Calculated properties

A Cl atom occupying a C lattice site neighboring a B atom occupying a C lattice site (Cl_C–B_C) in 4H-SiC (4H polytype, charge -1, spin 1/2, on the hexagonal site of C and the quasi-cubic site of C, about C1 symmetry, nucleus: Si with 4 C at 1.88 to 1.90 Å and 1 Si at 2.65 Å, 2.65 Å from the atom with the most spin) was studied in PBEsol on HSE06 geometries (remark: rough, as it's sensitive to the k-mesh; the isotropic part lacks core polarization), where its isotropic ²⁹Si hyperfine coupling a equals -34.4 MHz and its axial ²⁹Si hyperfine coupling b (A∥ = a + 2b) equals -1.43 MHz.